Simulation summary

Q: What does r²SCAN give for YAg$_5$Ga$_7$ (No. 44)?
A: The permittivity at 633 nm (ε1) is -16 and the permittivity at 633 nm (ε2) is 26.

Q: What does r²SCAN give for Sr$_2$Pt (No. 189)?
A: The permittivity at 633 nm (ε1) is -7.0 and the permittivity at 633 nm (ε2) is 11.